Calculated properties

- Sr2LaY2Se4I2 [P-3m1]: r²SCAN+rVV10 net magnetic moment 0.00 μB/atom
- trigonal Zr₃Sc₂N₄ [P3̄m1]: DFT (r2SCAN) (remark: the magnetic order is undecided) net magnetic moment 0.05 μB/atom
- tetragonal InBiS₂ [I4̄2d]: r²SCAN+rVV10 net magnetic moment 0.00 μB/atom
- tetragonal Ti₄Sr₄O₁₁ [P4/mmm]: DFT (r2SCAN) net magnetic moment 0.00 μB/atom
- 3R-copper scandium oxide: r²SCAN+rVV10 net magnetic moment 0.00 μB/atom
- Bi2O(SeO4)2 [P-1]: DFT (r2SCAN) net magnetic moment 0.00 μB/atom
- orthorhombic ZnTi₄ScB₄N [Pmmm]: DFT (r2SCAN) net magnetic moment 0.00 μB/atom
- triclinic MnSiP₅ [P1]: DFT-PBEsol net magnetic moment 0.00 μB/atom